Calculated properties

## NbRu (space group Pmmn, no. 59)
RPA@r2SCAN results
remark: doubtful: it includes the strain energy of another functional's geometry
formation energy: 0.08 eV/atom